Simulation summary

Calculations on a vacant O site in Hf3O3N2 [Cm, no. 8] (2a (0.91, 0, 0.82)) with HSE yield a transition level above valence band (-1/-2) of 4.38 eV and a transition level below conduction band (-1/-2) of 0.16 eV.
With r2SCAN+U, we obtain for a configurationally random alloy of GdV0.25Ga0.75O3 [Pnma, no. 62] a volume of 11.3 Å³/atom.
Calculations on an O self-interstitial in Ga2GeO5 [Cmcm, no. 63] (optimal growth conditions for forming the defect) with r2SCAN with HSE06 band edges yield a formation energy with Fermi level at valence band top (charge +3) of -0.18 eV, a formation energy with Fermi level at valence band top (charge +2) of 0.61 eV, a formation energy with Fermi level at valence band top (charge +1) of 1.88 eV, a formation energy with Fermi level at valence band top (charge 0) of 3.69 eV, a formation energy with Fermi level at valence band top (charge -1) of 6.37 eV and a formation energy with Fermi level at valence band top (charge -2) of 8.47 eV.
With r²SCAN, we obtain for YScPd (001) [Pnma, no. 62] (outermost layer Y, subsurface Pd) a surface energy of 1.23 J/m2.
With r2SCAN with HSE06 band edges, we obtain for a vacant Br site in Cs3B6H12Se4Br [P6_3mc, no. 186] a zero phonon line (hole capture at charge 0) of 4.18 eV, a relaxation energy (hole capture at charge 0) of 0.61 eV, a mean phonon energy (hole capture at charge 0) of 32 meV, a classical barrier to nonradiative capture (hole capture at charge 0) of 5.24 eV, an emission peak if radiative (hole capture at charge 0) of 3.57 eV and an emission width at 300 K (hole capture at charge 0) of 0.44 eV.
With r2SCAN+rVV10, we obtain for Ag2HgGeSe4 (001) [I-42m, no. 121] (outermost layer a half-occupied layer of Ag, subsurface 2 Se) an outer atoms move out from slab middle (Ag) of -1.29 Å.
Calculations on C on N's site in wurtsalt ZnZrN2 [P3m1] (site 1c at 2/3 1/3 0.19) with r2SCAN with HSE06 band edges (remark: further charges may be stable) yield an emission width at 300 K (electron capture at charge 0) of 0.44 eV.
Calculations on K17Fe5O16 (010) [Cm, no. 8] (outermost layer K, subsurface K and O) with r2SCAN+U yield a surface energy of 0.40 J/m2.
Calculations on the (001) surface of Cu2FeSnSe4 [I-42m] (ending in half a plane of Cu over 2 Se) with r²SCAN yield a tensile surface stress averaged over directions of 0.1 N/m.
With HSE, we obtain for the (011) surface of Pd3(AsO4)2 [P-1] (ending in Pd over 2 O, from the bulk band edges) an electron affinity of 5.01 eV.
Calculations on the (001) surface of Sr2CuTeO6 [I4/m] (ending in half a plane of Sr over O) with r²SCAN yield a computed gap at face of 0.99 eV.
Calculations on N at the S position in Tl3Cu3Ta2S8 [C2, no. 5] (4c site (0.17, 1.0, 0.93)) with r2SCAN+rVV10 with HSE06 band edges (remark: further charges may be stable) yield a transition level above valence band (0/-1) of 0.43 eV and a transition level below conduction band (0/-1) of 2.19 eV.
With r²SCAN, we obtain for spinel Yb2MgS4 (110) (outermost layer YbS1.5 (out of YbS2), subsurface YbMgS2 and, on the other side, outermost layer 0.5 S (out of YbS2), subsurface YbMgS2) a mean surface energy of 0.80 J/m² and a mean tensile surface stress averaged over directions of 0.4 N/m.
Calculations on SrMgAu2Ga2 (10-11) [P-3m1, no. 164] (outermost layer Mg, subsurface Au) with r²SCAN yield a work function of 3.58 eV.
Calculations on a configurationally random alloy of Lu0.625Bi0.375VO4 [I4_1/amd, no. 141] with HSE yield a computed band gap of 4.08 eV.
With r2SCAN+rVV10, we obtain for Ba6Bi3O2 (103) [I4/mmm, no. 139] (outermost layer Bi, subsurface 2 Ba) a tensile surface stress averaged over directions of 0.4 N/m.
With HSE, we obtain for Zn at the Ga position in corundum-type Ga2O3 an emission width at 300 K (electron capture at charge 0) of 0.55 eV.
With r²SCAN, we obtain for the (001) surface of Fe3N [C2221] (ending in half a plane of N over 3 Fe) a surface energy of 1.91 J/m2.
Calculations on NiAs-type BaO (10-10) [P6_3/mmc, no. 194] (outermost layer Ba, subsurface 2 O) with r²SCAN yield an outer atoms move out from slab middle (Ba) of -0.20 Å.
Calculations on SrLaPd4 (111) [F-43m, no. 216] (outermost layer Sr, subsurface 3 Pd) with r²SCAN yield a work function of 2.33 eV.
With r²SCAN, we obtain for Cu2HgSiSeS3 (010) [Cm, no. 8] (outermost layer Cu, subsurface S) an outer atoms move out from slab middle (Cu) of -0.69 Å.
Calculations on F at the Se position in MgZnSeS [R3m, no. 160] with HSE yield a transition level above valence band (+1/-1) of 2.42 eV and a transition level below conduction band (+1/-1) of 0.60 eV.
With HSE, we obtain for a P antisite on the O site in Sr3(BO3)P [P6_3/mmc, no. 194] a transition level above valence band (+3/+1) of 0.47 eV, a transition level below conduction band (+3/+1) of 2.43 eV, a transition level above valence band (+1/-1) of 1.70 eV and a transition level below conduction band (+1/-1) of 1.21 eV.
With r²SCAN, we obtain for Ba3V4O13 (100) [C2/c, no. 15] (outermost layer Ba, subsurface 2 O) a tensile surface stress averaged over directions of 0.1 N/m.